Calculated properties

Within r²SCAN, the Σ9 (114)[1-10] symmetric tilt grain boundary in rock-salt TiC (remark: not checked against measurements) is found to have a grain boundary energy of 1.845 J/m² and an excess volume per area of 0.28 Å.